Au2AgSn (space group Pm) (on the lattice of Au2InSn) was studied in HSE06, where its DOS within ~0.2 eV of EF equals 0.312 states/eV per atom and its average vF equals 10.03 10⁵ m/s.
Within AM05, Pt3Y2Ca (space group P4/mmm, no. 123) is found to have a DOS within ~0.2 eV of EF of 0.462 states/eV per atom.
Within r2SCAN, CuCa2N2 (space group I4/mmm, no. 139) is found to have a DOS within ~0.2 eV of EF of 0.686 states/eV per atom, a Drude plasma energy ħω_p averaged over directions of 2.675 eV, a Drude plasma frequency for light polarized in the basal plane of 2.775 eV, an intraband plasma frequency ωp (E ∥ c) of 2.461 eV, a mean ρ0 × λ over crystal directions of 18.08 10⁻¹⁶ Ω m² and a ρλ figure of merit for basal-plane transport of 17.41 10⁻¹⁶ Ω m².
Zr5CN4 (space group P-6m2, no. 187) was studied in HSE06, where its DOS within ~0.2 eV of EF equals 0.387 states/eV per atom.